Simulation summary

DFT (r2SCAN) run on amorphous InGaZnO_x (In/Ga/Zn molar ratio 1/3/6), O atom (bonded to 2 Ga and 1 Zn; 2.72 Å from the defect) at interstitial H (charge -1; as a hydroxyl; nearest metals Zn at 2.4 Å, Ga at 2.4 Å, Ga at 2.6 Å, Ga at 2.8 Å and Zn at 3.1 Å) (remark: such values missed their lab check; a learned potential made the glass; metals trap two of the electrons, and in HSE06 such forms are almost never as stable as charge +1) finished: quadrupole coupling C_Q of ¹⁷O = 4.97 MHz, field-gradient asymmetry η = 0.47
DFT (r2SCAN) run on amorphous InGaZnO_x (In/Ga/Zn molar ratio 3/1/1), O atom (bonded to 2 In and 1 Ga; 3.62 Å from the defect) at an O vacancy with one H 3.6 Å away (charge -1; as H on metal; the missing O was bonded to 2 In and 1 Zn; the metals nearest to the vacant site are In at 1.6 Å, In at 2.1 Å, In at 2.2 Å, Zn at 2.6 Å and Zn at 3.1 Å) (remark: such values missed their lab check; a learned potential made the glass; it may ionize in a larger cell; metals trap two of the electrons, and in HSE06 such forms are almost never as stable as charge +1) finished: quadrupole coupling C_Q of ¹⁷O = 4.19 MHz, field-gradient asymmetry η = 0.55
HSE06 on r2SCAN geometries run on In-Zn-O in the amorphous phase (In:Zn at. ratio 1:1), O atom (bonded to 4 In; 3.93 Å from the defect) at interstitial H (charge +1; as a hydroxyl; nearest metals Zn at 2.2 Å, In at 2.6 Å, In at 2.7 Å, In at 2.7 Å and In at 2.9 Å) (remark: such values missed their lab check; a learned potential made the glass) finished: quadrupole coupling C_Q of ¹⁷O = -2.52 MHz
DFT (r2SCAN) run on Ga-Zn-O in the amorphous phase (Ga:Zn at. ratio 1:1), O atom (bonded to 1 Ga and 2 Zn at 1.84 to 1.94 Å), non-defective cell, melt-quench realization 8 (remark: such values missed their lab check; a learned potential made the glass) finished: quadrupole coupling C_Q of ¹⁷O = 4.10 MHz, field-gradient asymmetry η = 0.45
DFT (r2SCAN) run on Ga-Zn-O in the amorphous phase (Ga:Zn at. ratio 1:5), O atom (bonded to 5 Zn at 1.92 to 2.47 Å), non-defective cell, melt-quench realization 6 (remark: such values missed their lab check; a learned potential made the glass; the sign means little, as η is near 1) finished: quadrupole coupling C_Q of ¹⁷O = 3.64 MHz, field-gradient asymmetry η = 0.92
DFT (r2SCAN) run on Ga-Zn-O in the amorphous phase (Ga:Zn at. ratio 5:1), O atom (bonded to 3 Ga at 1.86 to 1.90 Å), non-defective cell, melt-quench realization 5 (remark: such values missed their lab check; a learned potential made the glass) finished: quadrupole coupling C_Q of ¹⁷O = 6.23 MHz, field-gradient asymmetry η = 0.33
HSE06 on r2SCAN geometries run on Ga-Zn-O in the amorphous phase (Ga:Zn at. ratio 1:2), O atom (bonded to 1 Ga and 3 Zn; 3.72 Å from the defect) at an O vacancy (charge +2; the missing O was bonded to 3 Zn; nearest metals Zn at 1.8 Å, Zn at 1.9 Å, Ga at 3.0 Å, Ga at 3.1 Å and Ga at 3.2 Å) (remark: such values missed their lab check; a learned potential made the glass; includes a lasting rearrangement of the glass) finished: quadrupole coupling C_Q of ¹⁷O = -2.95 MHz
DFT (r2SCAN) run on amorphous InGaZnO_x (In/Ga/Zn molar ratio 1/1/4), O atom (bonded to 1 Ga and 2 Zn at 1.83 to 1.93 Å), non-defective cell, melt-quench realization 6 (remark: such values missed their lab check; a learned potential made the glass) finished: quadrupole coupling C_Q of ¹⁷O = 3.54 MHz, field-gradient asymmetry η = 0.47
LAK on r2SCAN geometries run on amorphous InGaZnO4, O atom (bonded to 2 In and 2 Zn; 3.04 Å from the defect) at an O vacancy holding one H (charge -1; as H on metal; the missing O was bonded to 2 In and 2 Zn; nearest metals Zn at 1.8 Å, Zn at 2.0 Å, In at 2.1 Å, In at 2.6 Å and Zn at 3.8 Å) (remark: such values missed their lab check; a learned potential made the glass; it may ionize in a larger cell; metals trap two of the electrons, and in HSE06 such forms are almost never as stable as charge +1) finished: quadrupole coupling C_Q of ¹⁷O = -3.11 MHz
HSE06 on r2SCAN geometries run on In-Ga-O in the amorphous phase (In:Ga at. ratio 1:5), O atom (bonded to 1 In and 3 Ga; to 1 In and 2 Ga without the defect; 2.57 Å from the defect) at interstitial H (charge -1; as H on metal; nearest metals Ga at 1.5 Å, Ga at 2.3 Å, Ga at 2.9 Å, Ga at 3.3 Å and In at 3.4 Å) (remark: such values missed their lab check; a learned potential made the glass; usually not the lowest form at this charge) finished: quadrupole coupling C_Q of ¹⁷O = 4.62 MHz
DFT (r2SCAN) run on amorphous In-Ga-Zn oxide (In:Ga:Zn = 10:1:1), O atom (bonded to 3 In and 1 Ga at 2.07 to 2.18 Å), defect-free, quenched sample 5 (remark: such values missed their lab check; a learned potential made the glass) finished: quadrupole coupling C_Q of ¹⁷O = 3.07 MHz, field-gradient asymmetry η = 0.44
HSE06 on r2SCAN geometries run on Ga-Zn-O in the amorphous phase (Ga:Zn at. ratio 2:1), O atom (bonded to 3 Ga at 1.82 to 2.03 Å), non-defective cell, melt-quench realization 7 (remark: such values missed their lab check; a learned potential made the glass) finished: quadrupole coupling C_Q of ¹⁷O = 5.30 MHz
HSE06 on r2SCAN geometries run on amorphous In-Ga-Zn oxide (In:Ga:Zn = 2:1:3), O atom (bonded to 2 In and 1 Zn; to 3 In and 1 Zn without the defect; 3.27 Å from the defect) at interstitial H (charge -1; as a hydroxyl; nearest metals Zn at 2.4 Å, Zn at 2.5 Å, Ga at 2.5 Å, In at 2.8 Å and Ga at 3.0 Å) (remark: such values missed their lab check; a learned potential made the glass; metals trap two of the electrons, and in HSE06 such forms are almost never as stable as charge +1; includes a lasting rearrangement of the glass) finished: quadrupole coupling C_Q of ¹⁷O = 4.28 MHz
LAK on r2SCAN geometries run on In-Ga-O in the amorphous phase (In:Ga at. ratio 2:1), O atom (bonded to 3 In and 1 Ga; 2.77 Å from the defect) at an O vacancy holding one H (charge -1; as H on metal; the missing O was bonded to 2 In and 1 Ga; nearest metals In at 1.9 Å, In at 2.0 Å, Ga at 2.8 Å, In at 3.4 Å and In at 3.4 Å) (remark: such values missed their lab check; a learned potential made the glass; it may ionize in a larger cell; metals trap two of the electrons, and in HSE06 such forms are almost never as stable as charge +1; includes a lasting rearrangement of the glass) finished: quadrupole coupling C_Q of ¹⁷O = 1.61 MHz
LAK on r2SCAN geometries run on In-Ga-O in the amorphous phase (In:Ga at. ratio 1:2), O atom (bonded to 3 Ga; 3.16 Å from the defect) at an O vacancy with two H 3.5 and 4.1 Å away (charge 0; as two H on metals; the missing O was bonded to 1 In and 2 Ga; the metals nearest to the vacant site are Ga at 2.0 Å, In at 2.0 Å, Ga at 2.3 Å, In at 3.0 Å and In at 3.5 Å) (remark: such values missed their lab check; a learned potential made the glass) finished: quadrupole coupling C_Q of ¹⁷O = 3.50 MHz
DFT (r2SCAN) run on amorphous InGaZnO_x (In/Ga/Zn molar ratio 1/1/2), O atom (bonded to 1 In and 3 Zn; 3.29 Å from the defect) at an O vacancy holding one H (charge +1; as H on metal; the missing O was bonded to 2 In and 2 Zn; nearest metals Zn at 1.7 Å, In at 2.2 Å, In at 2.5 Å, Zn at 2.7 Å and Ga at 3.2 Å) (remark: such values missed their lab check; a learned potential made the glass) finished: quadrupole coupling C_Q of ¹⁷O = 2.85 MHz, field-gradient asymmetry η = 0.46